Computed values

| crystal | space group | system | method | calculated band gap [eV] | lab value |
|---|---|---|---|---|---|
| cubic PtFe | #221 | P = 7.5 GPa | PBE | 0.00 | PtFe (P4/mmm) at ambient pressure: band gap 0 eV (metallic, no gap) |
| monoclinic Cd3AlGaSnO8 | #8 | +1% isotropic strain within the (010) plane | HSE06@PBE | 1.98 | - |
| InSb3Te6 | - | sheet | r2SCAN | 0.43 | - |
| tetragonal Ti2TaC2N | #107 | - | SCAN | 0.00 | - |
| rhombohedral germanium monoselenide | - | +1% isotropic strain within the (0001) plane | WC | 0.24 | unstrained GeSe (orthorhombic distorted rocksalt, Pnma): band gap 1.1 eV |
| trigonal GeHfCSn | #156 | - | WC | 0.00 | - |
| trigonal WSiC2 | #156 | ε_[11-20] = -1%, uniaxial | PBEsol | 0.00 | - |
| monoclinic GeSiN2O | #8 | -1.2% isotropic strain within the (001) plane | GW (G₀W₀@PBEsol) | 5.95 | - |
| GeO2 | C2/m | on the lattice of TiO2 | HSE03 | 1.88 | unstrained GeO2 (amorphous): optical gap 5.63 eV |
| AuCd | Pm-3m | on the lattice of AuZn | rVV10 | 0.00 | - |
| monoclinic Ga6AlN7 | #12 | - | HSEsol | 1.94 | - |
| triclinic Sn2Si4CGe5 | #1 | - | r2SCAN | 0.00 | - |